Calculated properties

Formula; Symmetry; System; Functional; V/N [Å³/atom]
Sr3Ba3P3ICl2; Cm, No. 8; -2.4% equibiaxial strain in (001); PET-OMat-S (machine-learned potential); 34.2
Al3BAs4; Pmm2, No. 25; -; PBEsol; 20.4
SnPtRhSc; I-4m2, No. 119; -; rev-vdW-DF2; 17.3
Ca6Se3O2; C2/m, No. 12; +0.5% equibiaxial strain in (001); PET-MAD-S 1.6 (machine-learned potential); 22.8
W2MoHf3N6; R32, No. 155; -; r2SCAN+SOC; 12.6
W2TaHfSi2; Fmm2, No. 42; -; AM05; 15.3
Al2CuRu; Fm-3m, No. 225; -; MS-B86bl; 13.2
MoP2; C2/m, No. 12; -; SG4; 14.2